Compound  Space group  System  Functional  Remark  Net spin on all the C atoms [electrons]  Net spin on all the H atoms [electrons]  Net spin on all the P atoms [electrons]  Net spin on all the Si atoms [electrons]
3C-SiC  F4̄3m  P_{Si}–Hᵢ center, 3C phase, net charge +1, total spin 1/2, approximate point group C3v  HSE06  this charge is never the stable one  0.30  0.04  0.38  0.28